Ag2CaSi2 [I4/mmm, #139], neutral O_{i}, 25-atom host supercell, chemical potentials taken from the elemental phases / HSE (remark: doubtful: it includes the strain energy of another functional's geometry) / defect formation energy: -2.00 eV
IrRh2In4 [R-3m] / GGA-PBEsol / single-crystal elastic constant C33: 235.0 GPa / single-crystal elastic constant C44: 47.80 GPa / Poisson's ratio (Voigt–Reuss–Hill average): 0.330 / polycrystalline longitudinal elastic wave velocity vl: 4.436 km s⁻¹ / polycrystalline shear wave velocity: 2.233 km s⁻¹ / elastic Debye temperature θD: 284.0 K
CaTi2O4 [Cmcm], Ag substituting for Ca, 1 in 6 / HSE / DOS within ~0.4 eV of EF: 0.124 states/eV per atom
CoSn2 (cobalt distannide) [I4/mcm, #140], Ti_{Co}, site fraction 1/8 / HSE / substitutional energy: -0.71 eV
Li3As (lithium arsenide) [P6_3/mmc, #194], neutral Li_{i}, calculated in a cell of 24 atoms / r²SCAN (remark: doubtful: the moment doesn't fit the electron count, so bands are partly filled on this k-mesh) / total spin moment ms of the cell: 0.852 Bohr magnetons / highest spin moment of any atom: 0.011 Bohr magnetons
Ag4Cu [P4/nmm], (100) surface, 11.4 Å film / HSE (remark: doubtful: it includes the strain energy of another functional's geometry) / E_surf: 0.98 J/m^2
wolframite indium tantalate [P2/c, #13], Y_{In}, site fraction 1/4 / HSE12s / calculated maximum gap around the Fermi energy: 5.684 eV / calculated highest occupied to lowest unoccupied eigenvalue gap: 5.684 eV
ZnIrYCa [C2, #5] / optB88-vdW / calculated Eg: 0.00 eV
Ge2SiC [Pm], P substituting for Si (next to 3 C), 1 in 6 / GGA-PBEsol / DOS within ~0.4 eV of EF: 0.152 states/eV per atom
Rb2CaZn2Se4 [C2/m], neutral Ca vacancy, 36-atom cell, from the pure elements / GGA-PBEsol / defect formation energy: 6.17 eV
Zr3CoPtNiAl3 [P3], neutral Zr vacancy, 27-atom cell / r²SCAN / DOS within ~0.4 eV of EF: 0.570 states/eV per atom
SnSi2Ge3 [P-4m2], C substituting for Ge (site 2 of 4), 1 in 12 / SevenNet-l3i5 (machine-learned potential) / substitutional energy: 0.99 eV
La2PdNiCu [P21/m], (010) surface, 4.1 Å film / r²SCAN / electron work function: 2.56 eV
Nb4SbSe8(001) [F-43m, #216], t_film = 5.3 Å / HSE / DOS within ~0.2 eV of EF: 0.377 states/eV per atom
LaYO3 (lanthanum yttrium oxide) [P-6m2, #187], neutral V_{Y}, 45-atom host supercell, chemical potentials taken from the elemental phases / HSE (remark: doubtful: it includes the strain energy of another functional's geometry) / defect formation energy: 14.19 eV
CrCsP2S7 [C2, #5] / DD-RSH-CAM / calculated maximum gap around the Fermi energy: 3.779 eV / calculated highest occupied to lowest unoccupied eigenvalue gap: 3.779 eV / highest spin moment of any atom: 3.022 Bohr magnetons
In2AsSb [P4/nmm], (100) surface, 8.5 Å film / r2SCAN+D3(BJ) (remark: doubtful) / DOS within ~0.2 eV of EF: 0.342 states/eV per atom
Rb2CdFCl3 [Immm], (010) surface, 12.9 Å film / r²SCAN / ionization potential (IP): 6.45 eV
CaP2O4H4 [C2/c], neutral P vacancy, 44-atom cell, from the pure elements / SevenNet-l3i5+D3(BJ) (machine-learned potential) / defect formation energy: 1.87 eV
SnNi5 [Cmmm, #65] / MACE-MPA-0 (machine-learned potential) / incompressibility: 172 GPa
Zn4Pt5Fe(101) [P4/mmm, #123], t_film = 11.1 Å / BEEF-vdW / DOS within ~0.2 eV of EF: 0.441 states/eV per atom / spin polarization near the Fermi level: -29.21 % / highest spin moment of any atom: 3.096 Bohr magnetons
BaTeSe2 [P4mm, #99] / r²SCAN / volume per atom: 31.8 Å³/atom
SiC [C2], Ge substituting for Si (site 2 of 3), 1 in 15 / GGA-PBEsol (remark: doubtful: the cells may differ in a second way, such as a distortion that only some of them made, so their differences needn't come from the stated change) / DOS within ~0.4 eV of EF: 0.177 states/eV per atom
SnGe4S2Te3 [Cm], neutral S-on-Ge antisite (site 1 of 4), 30-atom cell, from the pure elements / r²SCAN / defect formation energy: 1.08 eV